Computed values

[PBEsol on r2SCAN geometries] MoSi2 (space group I4/mmm), dissolved Rh, rich limits set by the pure elements or spontaneous vacancies, ignoring other compounds (remark: the same calculation in r2SCAN missed its lab check; may not be converged with the cell's size; this route is in doubt): equilibrium activation energy for diffusion by the Mo vacancy mechanism, relative to its most stable site (Mo-rich limit) = 9.66 eV, Mo-rich equilibrium activation enthalpy of diffusion via V_Si, with its most stable site as the zero of energy = 2.85 eV, Si-rich equilibrium activation enthalpy of diffusion via V_Mo, with its most stable site as the zero of energy = 7.86 eV, equilibrium activation energy for diffusion by the Si vacancy mechanism, relative to its most stable site (Si-rich limit) = 6.46 eV
[optB86b-vdW on r2SCAN geometries] hexagonal MoC (space group P-6m2), Bi dissolved, chemical-potential range limited by precipitation of the pure elements or by vacancies forming spontaneously, without other compounds as competing phases (remark: the same calculation in r2SCAN missed its lab check; this route is in doubt): equilibrium activation energy for diffusion by the Mo vacancy mechanism, relative to its most stable site (Mo-rich limit) = 8.35 eV, C-rich equilibrium activation enthalpy of diffusion via V_Mo, with its most stable site as the zero of energy = 7.90 eV
[RPBE on r2SCAN geometries] cubic Mo3Al (space group Pm-3n), Na dissolved, chemical-potential range limited by precipitation of the pure elements or by vacancies forming spontaneously, without other compounds as competing phases (remark: the same calculation in r2SCAN missed its lab check; this route is in doubt): equilibrium activation energy for diffusion by the Mo vacancy mechanism, relative to its most stable site (Mo-rich limit) = 5.52 eV, Al-rich equilibrium activation enthalpy of diffusion via V_Mo, with its most stable site as the zero of energy = 5.05 eV
[RPBE on r2SCAN geometries] hexagonal MoP (space group P-6m2), Fe dissolved, chemical-potential range limited by precipitation of the pure elements or by vacancies forming spontaneously, without other compounds as competing phases (remark: the same calculation in r2SCAN missed its lab check): equilibrium activation energy for diffusion by the Mo vacancy mechanism, relative to its most stable site (Mo-rich limit) = 5.66 eV, P-rich equilibrium activation enthalpy of diffusion via V_Mo, with its most stable site as the zero of energy = 4.41 eV